DFT results

formula & symmetry & case & functional & remark & CBM effective mass [m_e] \\
\hline
monoclinic CaCrCl5 & C2/c, No. 15 & - & PBEsol & doubtful & 1.26 \\
orthorhombic YSc2In2N5 & Amm2, No. 38 & - & PBE & - & 0.31 \\
GeS (germanium monosulfide) & - & isolated sheet & r2SCAN & doubtful & 0.58 \\
monoclinic Ti3SiO8 & C2/m, No. 12 & - & PBE & doubtful & 0.93 \\
trigonal WMo3S4Se4 & P3m1, No. 156 & under biaxial strain of +1% in the (0001) plane & GFN1-xTB (tight binding) & doubtful: it relaxed to a cell whose proportions differ from the given one's by over 8% & 0.84 \\
HfZrGe2O8 & Amm2 & on the lattice of HfZrTi2O8 & PBEsol & - & 0.23 \\
orthorhombic MgZn6O7 & Imm2, No. 44 & under biaxial strain of +1% in the (001) plane & PBE & - & 0.17 \\
rhombohedral Tl3SbTe3 & R3m, No. 160 & +3% [1-100]/[0001] shear strain & PBE & - & 0.20 \\
Mg2CdZnO4 & Pm & -1.6% biaxial strain in the (001) plane & PBE & - & 0.25 \\
orthorhombic W2MoO9 & Cmmm, No. 65 & - & r2SCAN & doubtful & 0.26 \\
rhombohedral ordered Al0.5Ga1.5O3 & R3, No. 146 & cell parameters taken from Sc3AlO6 & LDA & - & 0.21 \\
trigonal CaMg2PBi & P3m1, No. 156 & - & PBE & doubtful & 0.37 \\